crystal	symmetry	method	remark	mixing enthalpy with respect to Ibam K2PbSb2 and Ibam K2PbBi2 [meV per atom]
K4Pb2BiSb3	Cm, no. 8	optB86b-vdW	doubtful: it includes the strain energy of another functional's geometry	0.471
K2PbBiSb	Ima2, no. 46	HISS	-	1.124